r²SCAN gives a Ga atom (bonded to 3 O; to 4 O without the defect; 1.80 Å from the defect) at an O vacancy (charge 0; the missing O was bonded to 2 Ga and 1 Zn; nearest metals Zn at 1.6 Å, Ga at 1.8 Å, Ga at 1.8 Å, Zn at 3.2 Å and In at 3.4 Å) in amorphous InGaZnO4 cooled from the melt at 270 K/ps (remark: such values missed their lab check; a learned potential made the glass) a ⁷¹Ga C_Q of 15.1 MHz and an asymmetry ηQ of the quadrupole coupling tensor of 0.65.